Task: estimate the optB86b-vdW result for Sc3AlC [Cmmm].
Answer: V/N 18 Å³/atom

Q: What does PBEsol+DMFT give for TiRh2Li [P4/mmm]?
A: The largest long-lived d-shell local moment in the paramagnetic state is 0.078 μ_B, the highest instantaneous on-site magnetic moment of the d electrons is 1.545 μ_B and the quasiparticle mass enhancement 1/Z is 1.120.

Q: What does r2SCAN give for SrLi2GeS2Se2 [#5]?
A: The lattice constant a is 10.38 Å, the lattice constant b is 6.729 Å, the unit-cell edge length c is 6.731 Å, the ρ is 3.625 g/cm3, the average nearest-neighbor distance ⟨dNN⟩ is 2.426 Å and the β (conventional cell) is 129.5 deg.

Task: estimate the OFR2 result for NiAl5 [#164].
Answer: V/N 15 Å³/atom

Task: estimate the r2SCAN+rVV10 result for CaSnCl4 [#12].
Answer: enthalpy of formation -2.0 eV/atom

Q: What does OFR2 give for BiInSb2Te6 [#160] (remark: doubtful: it includes the strain energy of another functional's geometry)?
A: The enthalpy of formation is -0.2 eV/atom.

Task: estimate the PBEsol result for CsBaF3 [#161].
Answer: enthalpy of formation -3.4 eV/atom

Q: What does r2SCAN give for LaPtSbO6 [#149] (-0.8% biaxial strain parallel to (0001))?
A: The perpendicular strain ε⊥ along the (0001) normal is 0.999 %.

Task: estimate the PET-MAD-S 1.6 (machine-learned potential) result for HgZn4STe4 [#160] (+1% strain applied along the [1-100] axis) (remark: without LO-TO splitting).
Answer: highest phonon wavenumber at q = 0 (without LO–TO splitting) 295 cm⁻¹

Task: estimate the PBEsol result for Cs2GeP2 [#72] (-3.6% biaxial strain parallel to (100)).
Answer: strain energy 15.44 meV per atom and ⟨σ∥⟩ (tension positive) -2.123 GPa

Q: What does HSE06 give for ordered In0.5Al0.5Sb [#115] (+2% biaxial strain in (001), no Poisson relaxation)?
A: The calculated direct band gap is 0.887 eV.

As measured, AgInTe2 (I-42d) has a formation enthalpy of -123 kJ/mol, or -0.3187 eV/atom.
Task: estimate the r2SCAN result for AgInTe2 [#156].
Answer: enthalpy of formation -0.3 eV/atom

Task: estimate the PBEsol+DMFT result for CaFe2O3 [Immm].
Answer: largest long-lived d-shell local moment in the paramagnetic state 3.855 μ_B and highest instantaneous on-site magnetic moment of the d electrons 3.874 μ_B

Q: What does vdW-DF2 give for RbPCl6 [C2/m] (remark: doubtful: it relaxed to a cell whose proportions differ from the given one's by over 8%)?
A: The enthalpy of formation is -1.0 eV/atom.

Task: estimate the GAM result for Rb2Zn2OSeS [#8].
Answer: V/N 25 Å³/atom

Task: estimate the PBEsol result for Pb2Hg2SeTe3 [#166] (remark: doubtful).
Answer: DOS within ~0.2 eV of EF 0.258 states/eV per atom